Computed values

r2SCAN+rVV10 gives the etch step (*O)SiF3 + CHF3(g) → *OCHF2 + SiF4(g) (CHF3 breaking the last Si-O back bond; once the site has reacted with 2 HF) on α-cristobalite SiO$_2$ cut along the (101) plane and hydroxylated to 4.9 Q³ Si–OH groups per nm² (1.63 nm² surface cell) (remark: charges from the smooth valence density) a transition-state Bader charge q of the reacting silicon atom of 3.32 e, a transition-state Bader charge q of the reacting oxygen atom of -1.56 e, a transition-state Bader charge q of the reacting carbon atom of 1.59 e and a transition-state Bader charge q of the reacting fluorine atom of -0.84 e. r2SCAN+rVV10 gives the etch step (*N)2(*NH)SiH + H2O(g) → (*N)2(*NH)Si(OH) + H2(g) (H2O replacing H) on β-Si3N4(0001) with 6.0 NH2 and 6.0 NH per nm² (1.50 nm² cell) (remark: charges from the smooth valence density) a transition-state Bader charge q of the reacting silicon atom of 3.07 e and a transition-state Bader charge q of the reacting oxygen atom of -1.35 e. r2SCAN+rVV10 gives the reaction Si-H* + MoO2Cl2 → Si-(MoO2Cl2·H)* on (0001)-oriented 4H-SiC whose topmost Si atoms each carry one chemisorbed H (0.98 nm² supercell) (remark: on the hexagonally stacked one of this polytype's two terraces) a transition-state Bader charge of the reacting Si atom of 2.86 e, a transition-state Bader charge of the reacting H atom of -0.56 e, a transition-state Bader charge of the reacting Mo atom of 2.43 e and a transition-state Bader charge of the reacting O atom of -1.03 e.